First-principles data

formula; symmetry; case; functional; remark; result
a-Al2O3 (7.2 OH/nm²); -; "reaction MoCl5 → MoCl4* + Cl* at a full inhibitor layer of acetic acid (bound by AcOH + OH* → C2H3O2* + H2O; 5.4 per nm²), less one molecule per cell,, at a gas pressure of 10 Pa, in a 1.11 nm² simulation cell"; transition-state theory on r2SCAN+rVV10; "not checked against measurements; a structure isn't fully relaxed; from a constrained structure, not a true saddle; one patch of a glass that a learned potential made; the product can fall back, so it assumes a further step that takes 1 s; the reference layer relaxed to a lower form; the slab has a lower form; with estimated vibrations"; "lg(r_net / s⁻¹) per site, competing pathways excluded, T = 250 °C -28.0; lg(r_net / s⁻¹) per site, competing pathways excluded, T = 400 °C -24.8; lg(r_net / s⁻¹) per site, competing pathways excluded, T = 550 °C -22.8"
a-SiO2 (4.1 OH/nm²); -; "Mo(CO)6 adsorbed on a full inhibitor layer of butanoic acid (bound by nPrCOOH + OH* → C4H7O2* + H2O; 3.4 per nm²), less one molecule per cell,, cell footprint 1.45 nm²"; transition-state theory on HSE06-D3(BJ)//r2SCAN+rVV10; "not checked against measurements; one patch of a glass that a learned potential made; the slab has a lower form; with estimated vibrations"; "Arrhenius E_des for intact molecular desorption at 250 °C 0.65 eV; log10 of the rate coefficient for molecular desorption in s⁻¹ at 150 °C 8.7; log10 of the rate coefficient for molecular desorption in s⁻¹ at 250 °C 10.2; log10 of the rate coefficient for molecular desorption in s⁻¹ at 350 °C 11.2"
InGaZnO4 quenched into the amorphous state at 270 K ps⁻¹; -; "In atom (neighbours O at 2.03, 2.07, 2.11, 2.32 and 2.49 Å; nearest metal Zn at 3.14 Å; 4.53 Å from the defect) at an O vacancy (charge +1; the missing O was bonded to 1 In and 2 Zn; nearest metals Zn at 1.7 Å, In at 1.9 Å, Zn at 2.3 Å, In at 3.3 Å and Zn at 3.3 Å)"; HSE06 on r2SCAN geometries; "a learned potential made the glass; it may ionize in a larger cell; this form is never the stable one in HSE06"; "site-projected s spin magnetisation (PAW sphere) 0.002 electrons; l = 1 projected spin population in the atom's PAW augmentation sphere 0.000 electrons; d component of the site-projected spin magnetisation (PAW sphere) 0.000 electrons"
the gas-phase reaction SiH3(NHtBu) → SiH3(NH2) + Me2C=CH2; -; -; r2SCAN-D4//PBE0-D3(BJ); not checked against measurements; enthalpy change of the reaction at 298 K 62.1 kJ/mol
Ti2AlN; P63/mmc; r2SCAN structure; DFT-HSE06; -; "ballistic-limit conductance per cross-sectional area, current crossing the (0001) plane 0.472 ×10¹⁵ S/m²; ballistic-limit conductance per cross-sectional area, current crossing the (10-10) plane 0.508 ×10¹⁵ S/m²; ballistic-limit conductance per cross-sectional area, current crossing the (11-20) plane 0.509 ×10¹⁵ S/m²; ballistic-limit conductance per cross-sectional area, current crossing the (10-11) plane 0.521 ×10¹⁵ S/m²"
baddeleyite-type HfO2; -; molybdenum at the hafnium position (Mo_Hf), total spin moment of 2 μB in the -2 charge state and 1 μB in the -3 charge state; DFT-HSE06; "one charge is never the lowest (negative U); the host also self-traps holes; such energies were too low in their lab check"; vertical emission energy for radiative capture of a hole by the defect in charge state -3 4.27 eV
N2 adsorbed on Mo(110) precovered with 16.9 Si per nm²; -; 1.12 nm² cell; r2SCAN+rVV10//rev-vdW-DF2; "the same calculation in rev-vdW-DF2 missed its lab check on clean surfaces; it binds differently on the clean surface"; change in adsorption energy relative to the clean surface (positive = weaker binding) 1.67 eV
COOH_ads → CO2_ads + H_ads on silicon-terminated NbSi2(10-12); -; -; rev-vdW-DF2; -; "stretched O-H bond length in the TS geometry (bond breaking) 1.46 Å; imaginary frequency of the transition state (magnitude, rigid slab) 1133 cm-1; Q_ads^TS (Bader, net) -1.38 e; ZPE difference between transition state and initial state -0.20 eV"
AlN; -; interstitial nitrogen (N_i), charge +3, atom: Al with 3 N at 1.81 Å, 2.4 Å from the defect; r2SCAN ΔSCF; such values missed their lab check, which had only other elements; "EB(Al 2p) − EB(Al 2p, perfect crystal) 2.19 eV; initial-state contribution to the Al 2p core-level shift relative to the perfect crystal 2.19 eV; final-state relaxation contribution to the Al 2p BE shift from the perfect-lattice value 0.00 eV"
HfCp2Cl2 adsorbed on bare Cu(111); -; 1.14 intact molecules per nm²; rev-vdW-DF2; the same calculation in r2SCAN+rVV10 missed its lab check; E_ads (negative for stable adsorption) -0.77 eV
β-Si3N4 (0001) facet functionalized with NH2 at 6.0/nm² and NH at 6.0/nm²; -; "C atom (in C2H7AlN; bonded to 3 H and C) of the adsorbed product of the step N-AlEt2* + NH3 → N-AlEt(NH2)* + C2H6 (earlier: AlEt3 monomer binds at N-H and loses Et as C2H6), adsorbate coverage of 0.67 per nm²"; HSE06 ΔSCF on r2SCAN+rVV10 geometries; "not checked against measurements; the product may have lower forms"; C 1s CLS (zero at C attached to 3 H and C in gas-phase AlEt3) -1.34 eV
dissociative electron attachment to gas-phase TaCl5(NH3) producing TaCl5⁻ and NH3; -; -; r2SCAN-D4//ωB97X-D3(BJ); not checked against measurements; reaction threshold energy from thermochemistry at 0 K -1.18 eV
(2×2)-O/Ru(0001) (0.25 ML, hcp hollow); -; "F atom (bonded to N; one of 3 alike) of intact adsorbed NF3, adsorbate coverage of 0.99 per nm²"; r2SCAN on r2SCAN+rVV10 geometries; at best metastable, as a reacted form is lower; "net Bader charge of the fluorine atom in the ground state -0.29 e; q_Bader(F) with the core hole (hole charge included) 0.13 e; core-hole-induced increase in the adsorbate's Bader electron count (overestimates CT) 0.78"
GaAs (F-43m) with Ge replacing 3.12% of the As atoms (6.9×10²⁰ cm⁻³); -; neutral dopants arranged periodically, fixed undoped r2SCAN cell, without spin-orbit interaction; LAK on r2SCAN geometries; not checked against measurements; "undoped-host L-valley offset EL − Ec 0.269 eV; L-valley energy shift with respect to the CB edge due to doping -0.006 eV"
gaseous Ge(NH2); -; name: amidogermanium; ωB97M-V without VV10//ωB97X-D3(BJ); not checked against measurements; static isotropic electronic polarizability α_iso 7.37 Å3
(2×1)-reconstructed Si(100) surface with one Si–OH and one Si–H per dimer, all Si–OH on the same side of the row; -; "surface Si atom (bonded to H and 2 Si, and to C of the adsorbate; 1.4 Å below the adsorbate-free surface's top heavy atom) beside reacted C2H4 (inserted into a surface Si-Si bond), adsorbate coverage of 0.85 per nm²"; HSE06 ΔSCF on r2SCAN+rVV10 geometries; other products may be lower; "Si 2p3/2 XPS peak position on a binding-energy scale zeroed at the adsorbate-free surface's vacuum level and calibrated with one measured line 104.06 eV; XPS chemical shift of Si 2p3/2 from the substrate component 0.38 eV"
Cu in place of one Ta atom 1.3 Å below the Al-terminated Al3Ta(110) surface; -; Cu relaxes off the site; rev-vdW-DF2; -; "Cu height above the topmost atoms of the clean surface -0.20 Å; shift of Cu from its lattice site 1.06 Å; shortest d(Cu–Al) 2.60 Å; net Bader charge of Cu -0.74 e; Δr_max (host atoms) 0.18 Å"
clean (100) surface of TiN; -; "tetrakis(dimethylamido)hafnium adsorbed on a full inhibitor layer of ethanol (bound by EtOH → C2H5O* + ½ H2; 6.7 per nm²), at a gas pressure of 10 Pa, in a 1.78 nm² simulation cell"; transition-state theory on optB88-vdW//r2SCAN+rVV10; "not checked against measurements; with estimated vibrations"; log10 θeq of the intact molecule at 250 °C, neglecting reactions -8.8
Rh; No. 225; S_Rh at the (111) intrinsic stacking fault; DFT-r2SCAN; "this method missed its lab check; a lower structure may be missing"; change in fault energy per 1% of sites, estimated for a dilute random solid solution -11.3 mJ/m²
4H-SiC; -; titanium in an interstitial position (Ti_i), 4H polytype, charge 0, spin 1, about Cs symmetry, nucleus: C with 4 Si at 1.88 to 1.89 Å, 4.99 Å from the atom with the most spin, mean of 2 alike; DD-PBE0 on HSE06 geometries; the ground state is unsure; "A_iso(¹³C) 7.65 MHz; anisotropic ¹³C HFC A_aniso (A∥ = A_iso + 2A_aniso) 0.33 MHz; net spin within the atom's Voronoi cell 0.007 electrons"